formula, symmetry, method, energy spacing of the two uppermost valence bands [eV]
ThPaN3, "Pnma, no. 62", r2SCAN, 0.17
CsGaCr2O8, "P-3m1, no. 164", r2SCAN, 0.07
rhombohedral LaOF, -, r2SCAN, 0.61
C8H8N2O, "P-1, no. 2", r2SCAN+rVV10, 0.15
C12H10N2S2, "P2_1, no. 4", r2SCAN+rVV10, 0.08
C24H20CdN10O6, P-1, r2SCAN+rVV10, 0.47
Ag8GeS6, "Pmn2_1, no. 31", r2SCAN, 0.04
SmDyEr2N4, "P2/m, no. 10", r2SCAN, 0.00
RbYZnSe3, "Cmcm, no. 63", r2SCAN+rVV10, 0.04
KNa2MgH5, "Immm, no. 71", r2SCAN, 0.77
Ba2CuO2I, "P2_1/m, no. 11", r2SCAN+rVV10, 0.00
KHg2AlBr4, "P1, no. 1", r2SCAN+rVV10, 1.60
K2PrIO6, "Fm-3m, no. 225", r2SCAN, 0.00
Er2Zn(SO4)2(TeO3)2, "P-1, no. 2", r2SCAN, 0.37
RbTlPtF6, "P312, no. 149", r2SCAN, 0.36
Cs4AuBr2Cl, P2/m, r2SCAN+rVV10, 0.91
NH4BH4, "Pma2, no. 28", r2SCAN+rVV10, 0.00
Hg2SnF8, "C2/m, no. 12", r2SCAN, 0.19
C13H13NO6, "P-1, no. 2", r2SCAN+rVV10, 0.28
Cs2Li2PuO6, "R-3m, no. 166", r2SCAN, 0.01
AgScGeS3, "Pnma, no. 62", r2SCAN, 0.00
SrP3N6H, "P2_1/c, no. 14", r2SCAN, 0.00
SrI2, "Pnma, no. 62", r2SCAN+rVV10, 0.00
CaPbMo2O8, "P-3m1, no. 164", r2SCAN, 0.37
C13H10ClNO2, "P-1, no. 2", r2SCAN+rVV10, 0.04
C10H12F2O2S, "P2_1, no. 4", r2SCAN+rVV10, 0.00
V2O4(SO4), Pnma, r2SCAN+rVV10, 0.00
LiAcO2, "Cmcm, no. 63", r2SCAN, 0.20
Rb5OBrCl2, "Immm, no. 71", r2SCAN+rVV10, 0.64
TlV3O8, "P2_1/m, no. 11", r2SCAN, 0.16
KPdCl3, "C2/m, no. 12", r2SCAN+rVV10, 0.03
C6H16CdN2O11, "C2/c, no. 15", r2SCAN+rVV10, 0.00